Calculated properties

Formula; Symmetry; Theory; Mean Bader basin volume (Mg) [Å³]; Mean Bader basin volume (Pd) [Å³]; Mean Bader basin volume (Sn) [Å³]
Mg5Pd4Sn; P4/mmm; r²SCAN; 5.9; 27.1; 34.4